Calculated properties

| Compound | Space group | Theory | Formation energy [eV/atom] |
|---|---|---|---|
| CaBa$_{3}$ | Pmm2, no. 25 | DFT-PBEsol | 0.02 |